* hexagonal Sc3PtAl3Si2 in P-62m: DFT (r2SCAN) nearest-neighbour bond length d(Al–Si) 2.56 Å, nearest-neighbour bond length d(Pt–Al) 2.59 Å, nearest-neighbour bond length d(Sc–Pt) 2.78 Å
* tetragonal TiSiS in P4/nmm: DFT (r2SCAN) Si–Si nearest-neighbor distance 2.41 Å, nearest-neighbour bond length d(Ti–S) 2.55 Å
* BaMg3Sn2 in C2/m: DFT (r2SCAN) nearest-neighbour bond length d(Mg–Sn) 2.85 Å, nearest-neighbour bond length d(Ba–Sn) 3.65 Å
* hexagonal YFe3Si2 in P63/mmc: DFT (r2SCAN) nearest-neighbour bond length d(Fe–Si) 2.33 Å, Fe–Fe nearest-neighbor distance 2.47 Å, nearest-neighbour bond length d(Y–Si) 2.98 Å
* tetragonal ScMnGe in P4/nmm: DFT (r2SCAN) nearest-neighbour bond length d(Mn–Ge) 2.61 Å, nearest-neighbour bond length d(Sc–Ge) 2.82 Å
* CoNiGa3 in P2/m: DFT (r2SCAN) nearest-neighbour bond length d(Co–Ga) 2.40 Å, nearest-neighbour bond length d(Ni–Ga) 2.40 Å
* RbAgYCl6 in C2: r2SCAN+rVV10 nearest-neighbour bond length d(Ag–Cl) 2.46 Å, nearest-neighbour bond length d(Y–Cl) 2.57 Å, nearest-neighbour bond length d(Rb–Cl) 3.23 Å
* MnAmSbO6 in P-31c: r2SCAN+U nearest-neighbour bond length d(Mn–O) 1.92 Å, nearest-neighbour bond length d(Sb–O) 1.98 Å, nearest-neighbour bond length d(Am–O) 2.38 Å
* cubic Cs6OTe2 in Fm-3m: r2SCAN+rVV10 nearest-neighbour bond length d(Cs–O) 2.77 Å, nearest-neighbour bond length d(Cs–Te) 4.03 Å
* orthorhombic Y2NiSn6 in Cmmm: DFT (r2SCAN) nearest-neighbour bond length d(Ni–Sn) 2.67 Å, Sn–Sn nearest-neighbor distance 2.93 Å, nearest-neighbour bond length d(Y–Sn) 3.17 Å
* Ca2MnRuO6 in C2/m: r2SCAN+U nearest-neighbour bond length d(Mn–O) 1.92 Å, nearest-neighbour bond length d(Ru–O) 1.93 Å, nearest-neighbour bond length d(Ca–O) 2.27 Å
* Na2CoTeO6 in Cc: r2SCAN+U nearest-neighbour bond length d(Co–O) 1.84 Å, nearest-neighbour bond length d(Te–O) 1.93 Å, nearest-neighbour bond length d(Na–O) 2.28 Å
* Mg5Ni6Ge in Immm: DFT (r2SCAN) nearest-neighbour bond length d(Ni–Ge) 2.42 Å, nearest-neighbour bond length d(Mg–Ni) 2.54 Å
* monoclinic NaSnVO5 in C2/c: DFT (r2SCAN) nearest-neighbour bond length d(V–O) 1.71 Å, nearest-neighbour bond length d(Sn–O) 1.96 Å, nearest-neighbour bond length d(Na–O) 2.25 Å
* triclinic C14H10BrN3O3 in P1: r2SCAN+rVV10 nearest-neighbour bond length d(H–N) 1.03 Å, nearest-neighbour bond length d(C–H) 1.08 Å, nearest-neighbour bond length d(C–O) 1.23 Å, nearest-neighbour bond length d(O–N) 1.23 Å, nearest-neighbour bond length d(C–N) 1.29 Å, C–C nearest-neighbor distance 1.38 Å
* monoclinic Y6GaSe5 in C2/m: DFT (r2SCAN) nearest-neighbour bond length d(Y–Ga) 2.81 Å, nearest-neighbour bond length d(Y–Se) 2.90 Å
* monoclinic Sr3Pb3Cu3O8Cl in Pm: r2SCAN+rVV10 nearest-neighbour bond length d(Cu–O) 1.84 Å, nearest-neighbour bond length d(Pb–O) 2.12 Å, nearest-neighbour bond length d(Sr–O) 2.46 Å, nearest-neighbour bond length d(Sr–Cl) 3.14 Å
* rhombohedral PmCoH6 in R-3m: DFT (r2SCAN) nearest-neighbour bond length d(Co–H) 1.51 Å, nearest-neighbour bond length d(Pm–H) 2.44 Å
* trigonal SnV2O6 in P-31m: DFT (r2SCAN) nearest-neighbour bond length d(V–O) 1.92 Å, nearest-neighbour bond length d(Sn–O) 2.07 Å
* hexagonal Sc5ZrZn3 in P63/mcm: DFT (r2SCAN) nearest-neighbour bond length d(Sc–Zn) 2.75 Å, Sc–Sc nearest-neighbor distance 3.11 Å, Zr–Zr nearest-neighbor distance 3.11 Å
* rhombohedral K3Sc3ZrTe8 in R-3m: r2SCAN+rVV10 nearest-neighbour bond length d(Sc–Te) 2.93 Å, nearest-neighbour bond length d(Zr–Te) 2.94 Å, nearest-neighbour bond length d(K–Te) 3.45 Å
* rhombohedral RbK2Ag3P2 in R-3m: r2SCAN+rVV10 nearest-neighbour bond length d(Ag–P) 2.45 Å, nearest-neighbour bond length d(K–P) 3.24 Å, nearest-neighbour bond length d(Rb–K) 3.74 Å
* tetragonal La2Ir4ZnSb3 in P-4m2: DFT (r2SCAN) nearest-neighbour bond length d(Ir–Sb) 2.56 Å, nearest-neighbour bond length d(Ir–Zn) 2.60 Å, nearest-neighbour bond length d(La–Ir) 3.32 Å
* rhombohedral Sr3InAlO6 in R-3c: DFT (r2SCAN) nearest-neighbour bond length d(Al–O) 1.95 Å, nearest-neighbour bond length d(In–O) 2.20 Å, nearest-neighbour bond length d(Sr–O) 2.53 Å
* cubic Mn2NbSi in Fm-3m: DFT (r2SCAN) nearest-neighbour bond length d(Mn–Nb) 2.63 Å, nearest-neighbour bond length d(Mn–Si) 2.63 Å
* monoclinic K5InI6 in C2/m: r2SCAN+rVV10 nearest-neighbour bond length d(In–I) 3.49 Å, nearest-neighbour bond length d(K–I) 3.49 Å
* ZnAlGe2As4 in Fmm2: DFT (r2SCAN) nearest-neighbour bond length d(Zn–As) 2.44 Å, nearest-neighbour bond length d(Al–As) 2.45 Å, nearest-neighbour bond length d(Ge–As) 2.48 Å
* orthorhombic Ti4Mo2Si5 in Ibam: DFT (r2SCAN) nearest-neighbour bond length d(Mo–Si) 2.43 Å, Si–Si nearest-neighbor distance 2.47 Å, Ti–Ti nearest-neighbor distance 2.51 Å, nearest-neighbour bond length d(Ti–Si) 2.53 Å
* tetragonal Ca2PdZn7 in P-4m2: DFT (r2SCAN) Zn–Zn nearest-neighbor distance 2.47 Å, nearest-neighbour bond length d(Pd–Zn) 2.53 Å, nearest-neighbour bond length d(Ca–Zn) 3.17 Å
* monoclinic TlCoTaS3 in P21/m: DFT (r2SCAN) nearest-neighbour bond length d(Co–S) 2.25 Å, nearest-neighbour bond length d(Ta–S) 2.39 Å, nearest-neighbour bond length d(Tl–S) 3.10 Å
* orthorhombic Pb2BiF11 in Ibam: DFT (r2SCAN) nearest-neighbour bond length d(Pb–F) 2.10 Å, nearest-neighbour bond length d(Bi–F) 2.34 Å
* Rb3MnSc2Se6 in C2/m: r2SCAN+rVV10 nearest-neighbour bond length d(Mn–Se) 2.57 Å, nearest-neighbour bond length d(Sc–Se) 2.68 Å, nearest-neighbour bond length d(Rb–Se) 3.32 Å